Computed values

Na6WN4 (space group P63mc) by DFT-r2SCAN -> r2SCAN E_g w/o SOC 2.11 eV
C12H2F8N2 (space group P21/c) by r²SCAN+rVV10 -> calculated band gap 1.8 eV